1. K₄H₂ClBr (P2/m): HSE06+BSE binding energy of the lowest zero-momentum exciton 1.091 eV, lowest bright exciton energy 3.623 eV, refractive index at 589 nm including excitonic effects 1.877
2. VCu₃ (I4/mmm): r2SCAN V/N 12 Å³/atom
3. In₃AlP₃As (Amm2), +1.2% biaxial strain in the (010) plane: SCAN+rVV10 ΔE vs. the undeformed cell 2.464 meV atom⁻¹, mean in-plane stress σ∥ (positive = tensile) 1.682 GPa
4. LiZrRhSn (F4̄3m): PBEsol directionally averaged hole effective mass (harmonic mean) 0.942 m_0, isotropic shear modulus μ (Hill approximation) 72.76 GPa, Young's modulus (Voigt–Reuss–Hill average) 185.6 GPa, C11 202.5 GPa, C12 105.3 GPa
5. BiSbSeTe₂ (P2/m), +0.75% uniaxial strain along [010]: PET-OMAD-S+D3(BJ) (machine-learned potential) V/N 29 Å³/atom
6. Cs₂SrCl₄ (I4/mmm): HLE16 effective mass of electrons 0.71 m_0
7. In₄BN₂Sb₃ (R3m): HSE06 V/N 23 Å³/atom
8. CuIn₂Sn₂ (Fmm2): PBEsol DOS within ~0.4 eV of EF 0.459 states/eV per atom, highest Γ-point phonon frequency of the simulation cell 142.8 cm⁻¹
9. Mo2Cr3Fe (R-3m): r2SCAN lattice parameter a 4.693 Å, unit cell dimension c 11.88 Å, crystallographic density Dx 8.876 g/cm³, avg. NN distance rNN 2.492 Å, minimum first-shell distance around Mo 2.757 Å, longest Mo–neighbour distance in the first coordination sphere 2.942 Å
10. Ag2SeI4 (I4/m), on the lattice of Ag2TeI4: r2SCAN+D3(BJ)-ATM static εr 13
11. ScSb3Se4Te2 (Pm): rev-vdW-DF2 (remark: doubtful) effective mass of electrons 0.16 m_0
12. Sr₂HfSe₄ (I4/mmm): r2SCAN calculated E_gap 0.6 eV
13. Sc₇GaN₈ (I4/mmm): TASK directionally averaged hole effective mass (harmonic mean) 0.370 m_0
14. HfZrS₄ (P3̄m1), +2.25% biaxial strain in the (0001) plane: LDA V/N 22 Å³/atom
15. AgInSTe (I2₁2₁2₁): MACE-MPA-0 (machine-learned potential) formation energy per atom -0.4 eV atom⁻¹
16. PdAg₇ (Fm3̄m), on the lattice of PdZn7: PBEsol electrical resistivity at 300 K 1 μΩ-cm
17. calcium selenogallate (P4̄2m): TM (remark: doubtful) directionally averaged hole effective mass (harmonic mean) 1.146 m_0
18. Sr₂MgAlIn₂ (P1): HSE06 V/N 29 Å³/atom
19. SrPd₂P₄ (I4/mmm): r2SCAN lowest zone-centre optic mode frequency (negative when imaginary) 69.13 cm⁻¹
20. YPt₆B₂ (P6/mmm), on the lattice of CaPt6B2: r2SCAN electrical resistivity at 300 K 8 μΩ-cm
21. ZnPbAs₂ (I4̄2d): HSE06 formation energy per atom -0.1 eV atom⁻¹
22. RuAl₇ (P2/m): optB88-vdW DOS within ~0.2 eV of EF 0.387 states/eV per atom
23. W₄C₃ (R3m): PET-OMat-S (machine-learned potential) C44 123.5 GPa, Voigt-Reuss-Hill Poisson ratio ν_VRH 0.347, aggregate compressional wave velocity VP 5.535 km/s, transverse wave speed cT in a polycrystalline solid 2.680 km/s, Debye characteristic temperature from elastic data 398.8 K
24. In₄N₃As (P3m1), -3.6% uniaxial strain along [0001], other dimensions held: r2SCAN avg. NN distance rNN 2.195 Å
25. BaCuGe₂ (R3̄m): MS2 mean magnitude of the group velocity on the Fermi surface 6.365 10⁵ m/s
26. Cu₂CdTiS₂Se₂ (C2): PET-OMAD-S (machine-learned potential) formation energy per atom -0.6 eV atom⁻¹
27. Ca3ZnO4 (Cmmm), -1.6% uniaxial strain along [001]: mTASK calculated E_gap 5.0 eV
28. Mg₂Pd₃Sn (P3̄m1): PBEsol (remark: without LO-TO splitting) maximum zone-center phonon frequency (no LO-TO splitting) 270 cm⁻¹
29. Na₃H₂At (I4/mmm), +2% biaxial strain in the (001) plane, other dimensions held: HSE06 calculated minimum direct energy gap 4.366 eV
30. CaO₄Br₂ (Ccce): PBEsol+D3(BJ) (remark: doubtful: it relaxed to a cell whose proportions differ from the given one's by over 8%) incompressibility 46 GPa
31. triiron aluminide (Fm3̄m), -1% biaxial strain in the (001) plane: MEAM (force field) V/N 12 Å³/atom
32. TaV4CN4 (P3m1): SevenNet-0 (machine-learned potential) formation energy per atom -0.8 eV atom⁻¹